Computed values

According to DFT (r2SCAN), tetragonal NbFeRuZn (space group I-4m2) has an EFG V_zz (Nb) of 1.87 ×10²¹ V/m², a niobium electric field gradient (EFG) asymmetry parameter of 0.00, an unsigned quadrupole coupling constant (QCC) of Nb of 14.5 MHz, a highest NQR transition frequency for Nb of 2.41 MHz, an EFG V_zz (Fe) of 2.84 ×10²¹ V/m² and an iron electric field gradient (EFG) asymmetry parameter of 0.00. According to DFT (r2SCAN), monoclinic RbVO(P2O7) (space group P21/c) has a valence-band separation E_v1 − E_v2 of 0.00 eV.